Calculations on the reaction Ni(iPr-amd)2* + H* → Ni(iPr-amd)* + HiPr-amd* on Al-terminated Ni2Al3(10-11) (HiPr-amd: N,N'-diisopropylacetamidine, iPr-amd: N,N'-diisopropylacetamidinate) with rev-vdW-DF2 (remark: the barrier may be far too high, as the path may not begin at the reactant's lowest pose) yield a Ni-N distance in the transition state (breaking bond) of 2.94 Å, a N-H distance in the transition state (forming bond) of 1.52 Å, a magnitude of the transition state's imaginary frequency (rigid slab) of 884 cm-1, a net Bader charge on the adsorbate in the transition state of -3.11 e and a zero-point correction to the forward barrier of -0.06 eV.